Simulation summary

5-atom Pt cluster on TiN(111) terminated by a complete NH layer at the positions of the next N layer, putative global minimum, unreacted with the surface by RPBE (remark: the same calculation in r2SCAN+rVV10 missed its lab check; a larger cell may hold a lower, longer shape; rests on an intact structure that is metastable against reacting with the surface; an idealized termination) => Eb = [n E_adatom/slab − E_cluster/slab − (n − 1) E_slab]/n 1.57 eV, energy cost of splitting off one atom as an isolated adatom 2.69 eV, per-atom energy with the bulk metal as zero 1.82 eV, cluster binding energy per atom with respect to atoms in vacuum (> 0 if bound) 3.01 eV, ΔE of fission into supported clusters of size 3 and 2 2.24 eV
adsorbed aluminum cluster of 4 atoms on the clean Ta-terminated θ-TaN(0001) surface, putative global minimum, unreacted with the surface by DFT-PBEsol (remark: the same calculation in r2SCAN+rVV10 missed its lab check; a larger cell may hold a lower, longer shape) => Eb = [n E_adatom/slab − E_cluster/slab − (n − 1) E_slab]/n 0.41 eV, energy cost of splitting off one atom as an isolated adatom 0.42 eV, per-atom energy with the bulk metal as zero -0.68 eV, cluster binding energy per atom with respect to atoms in vacuum (> 0 if bound) 4.49 eV, ΔE of fission into supported clusters of size 2 and 2 0.97 eV
Co_4 adsorbed on the (2×2) O(hcp)/Ru(0001) surface at 0.25 ML O coverage, putative global minimum, unreacted with the surface by r2SCAN+rVV10 (remark: this method missed its lab check; a larger cell may hold a lower, longer shape; rests on an intact structure that is metastable against reacting with the surface; the slab's magnetism may be an artefact) => Eb = [n E_adatom/slab − E_cluster/slab − (n − 1) E_slab]/n 0.58 eV, cluster binding energy per atom with respect to atoms in vacuum (> 0 if bound) 4.01 eV, ΔE of fission into supported clusters of size 2 and 2 1.06 eV
a 5-atom Ag cluster on bare GaN(10-10), lowest form found, unreacted with the surface by rev-vdW-DF2 (remark: the same calculation in r2SCAN+rVV10 missed its lab check) => Eb = [n E_adatom/slab − E_cluster/slab − (n − 1) E_slab]/n 0.67 eV, energy cost of splitting off one atom as an isolated adatom 0.89 eV, per-atom energy with the bulk metal as zero 0.64 eV, cluster binding energy per atom with respect to atoms in vacuum (> 0 if bound) 2.13 eV, ΔE of fission into supported clusters of size 3 and 2 0.72 eV